Crystal, Case, Theory, Remark, Binding energy (positive if bound) relative to a free N atom (charge +2 before and after) [eV], Binding energy (positive if bound) relative to a free N atom (Fermi level at mid-gap of amorphous HfO2) [eV]
"near-interfacial V_O defect with one N atom added, a-HfO2 on a-Al2O3", 0.1 Å into the amorphous Al2O3 from interface 1, HISS, one site in one model; the defect moves or rebonds away from this site; a lower structure may be missing; includes a wider rearrangement of the stack; not checked against measurements, 1.51, 2.10